Simulation summary

perovskite-type CaTiO₃ in which tin replaces 7 of the titanium atoms in 8 formula units, quasi-random site occupation (one cell), zero-stress geometry by DFT (LDA) (remark: not checked against measurements) → total energy relative to the perovskite end members (0.125 CaTiO₃ + 0.875 CaSnO₃) 22.3 meV per formula unit